First-principles data

[r2SCAN+U] orthorhombic MnCrO4 in Cmcm, no. 63: elastic constant (C11) = 189 GPa, elastic constant (C12) = 46.9 GPa, elastic constant (C13) = 54.6 GPa, elastic constant (C22) = 92.6 GPa, elastic constant (C23) = 22.9 GPa, elastic constant (C33) = 90.9 GPa
[DFT (r2SCAN)] rhombohedral Hf3Pt4 in R-3, no. 148: elastic constant (C11) = 249 GPa, elastic constant (C12) = 186 GPa, elastic constant (C13) = 159 GPa, elastic constant (C33) = 320 GPa, elastic constant (C44) = 40.6 GPa, elastic constant (C14) = -0.5 GPa
[DFT (r2SCAN)] Sc2AuSn in P21/m: elastic constant (C46) = -4.7 GPa
[DFT (r2SCAN)] rhombohedral RbAsF6 in R-3, no. 148: elastic constant (C11) = 36.8 GPa, elastic constant (C12) = 10.7 GPa, elastic constant (C13) = 7.4 GPa, elastic constant (C33) = 41.6 GPa, elastic constant (C44) = 5.7 GPa, elastic constant (C14) = 1.5 GPa
[DFT (r2SCAN)] monoclinic Sr2CaNpO6 in P21/c, no. 14: elastic constant (C11) = 182 GPa, elastic constant (C12) = 83.0 GPa, elastic constant (C13) = 74.8 GPa, elastic constant (C22) = 183 GPa, elastic constant (C23) = 70.3 GPa, elastic constant (C33) = 176 GPa
[r2SCAN+rVV10] orthorhombic Rb2WSe4 in Pnma, no. 62: elastic constant (C44) = 6.8 GPa, elastic constant (C55) = 9.7 GPa, elastic constant (C66) = 7.6 GPa
[DFT (r2SCAN)] tetragonal CaCuAgSi2 in I-4m2, no. 119: elastic constant (C11) = 161 GPa, elastic constant (C12) = 38.4 GPa, elastic constant (C13) = 65.0 GPa, elastic constant (C33) = 176 GPa, elastic constant (C44) = 55.3 GPa, elastic constant (C66) = 38.8 GPa
[r2SCAN+U] monoclinic Sr2BiFeO6 in P21/c, no. 14: elastic constant (C46) = 4.9 GPa
[DFT (r2SCAN)] monoclinic Sr2IrZn2 in C2/m, no. 12: elastic constant (C44) = 23.3 GPa, elastic constant (C55) = 18.3 GPa, elastic constant (C66) = 19.9 GPa, elastic constant (C15) = 0.2 GPa, elastic constant (C25) = 5.5 GPa, elastic constant (C35) = -2.7 GPa
[DFT (r2SCAN)] PdCu5 in C2/m: elastic constant (C46) = -0.3 GPa
[DFT (r2SCAN)] Ir3Si5 in P21/c: elastic constant (C11) = 376 GPa, elastic constant (C12) = 113 GPa, elastic constant (C13) = 116 GPa, elastic constant (C22) = 353 GPa, elastic constant (C23) = 127 GPa, elastic constant (C33) = 393 GPa
[DFT (r2SCAN)] tetragonal Sc2MgPd4Al in P4/mmm, no. 123: elastic constant (C11) = 190 GPa, elastic constant (C12) = 80.9 GPa, elastic constant (C13) = 108 GPa, elastic constant (C33) = 157 GPa, elastic constant (C44) = 51.9 GPa, elastic constant (C66) = 24.7 GPa
[DFT (r2SCAN)] monoclinic Au2GeP2 in C2/m, no. 12: elastic constant (C46) = -11.8 GPa
[DFT (r2SCAN)] tetragonal Fe3Co4Ge in P4/mmm, no. 123: elastic constant (C11) = 372 GPa, elastic constant (C12) = 84.0 GPa, elastic constant (C13) = 149 GPa, elastic constant (C33) = 295 GPa, elastic constant (C44) = 144 GPa, elastic constant (C66) = 75.1 GPa
[r2SCAN+U] monoclinic SrMoF7 in P21, no. 4: elastic constant (C11) = 78.2 GPa, elastic constant (C12) = 46.4 GPa, elastic constant (C13) = 43.4 GPa, elastic constant (C22) = 108 GPa, elastic constant (C23) = 37.7 GPa, elastic constant (C33) = 101 GPa
[DFT (r2SCAN)] orthorhombic BaLaAl2Ge in Cmcm, no. 63: elastic constant (C11) = 89.5 GPa, elastic constant (C12) = 14.3 GPa, elastic constant (C13) = 30.2 GPa, elastic constant (C22) = 52.1 GPa, elastic constant (C23) = 20.4 GPa, elastic constant (C33) = 85.4 GPa
[DFT (r2SCAN)] monoclinic TiNb6Rh2 in C2/m, no. 12: elastic constant (C11) = 298 GPa, elastic constant (C12) = 146 GPa, elastic constant (C13) = 131 GPa, elastic constant (C22) = 283 GPa, elastic constant (C23) = 151 GPa, elastic constant (C33) = 310 GPa
[DFT (r2SCAN)] monoclinic Y2Rh2Ge in C2/c, no. 15: elastic constant (C44) = 30.0 GPa, elastic constant (C55) = 41.7 GPa, elastic constant (C66) = 50.0 GPa, elastic constant (C15) = -18.8 GPa, elastic constant (C25) = 13.5 GPa, elastic constant (C35) = -4.4 GPa
[DFT (r2SCAN)] monoclinic Mg8IrAu2 in C2/m, no. 12: elastic constant (C46) = -0.2 GPa
[DFT (r2SCAN)] tetragonal SrTeO4 in I41/a, no. 88: elastic constant (C11) = 130 GPa, elastic constant (C12) = 66.0 GPa, elastic constant (C13) = 43.4 GPa, elastic constant (C33) = 108 GPa, elastic constant (C44) = 34.5 GPa, elastic constant (C66) = 50.2 GPa
[DFT (r2SCAN)] triclinic CuScW2O8 in P-1, no. 2: elastic constant (C45) = -5.2 GPa, elastic constant (C46) = -14.8 GPa, elastic constant (C56) = -0.7 GPa
[DFT (r2SCAN)] Ba4LaPt3O12 in C2/m: elastic constant (C46) = 6.5 GPa
[DFT (r2SCAN)] triclinic Mn13Ge2 in P-1, no. 2: elastic constant (C24) = -3.3 GPa, elastic constant (C25) = -8.3 GPa, elastic constant (C26) = 9.8 GPa, elastic constant (C34) = 19.5 GPa, elastic constant (C35) = 26.8 GPa, elastic constant (C36) = -6.9 GPa
[DFT (r2SCAN)] tetragonal TiPdCuAu in I-4m2, no. 119: elastic constant (C11) = 223 GPa, elastic constant (C12) = 154 GPa, elastic constant (C13) = 139 GPa, elastic constant (C33) = 231 GPa, elastic constant (C44) = 83.0 GPa, elastic constant (C66) = 23.2 GPa